First-principles data

1. 4H-silicon carbide, Ta on the Si site, 4H polytype, charge -1, spin 1, on the quasi-cubic site of Si, about C3v symmetry, nucleus: C with 3 Si at 1.83 to 1.84 Å and 1 Ta at 2.07 Å, 2.07 Å from the atom with the most spin, mean of 3 alike: HSE06 hybrid DFT (remark: rough, as it's sensitive to the k-mesh) ¹³C hyperfine A-tensor eigenvalue closest to zero -3.69 MHz, A(¹³C) principal value (second largest in magnitude) -7.03 MHz, ¹³C hyperfine principal value Azz (largest in magnitude) -7.93 MHz, part of the ¹³C hyperfine constant a_iso due to core-electron spin polarization 0.29 MHz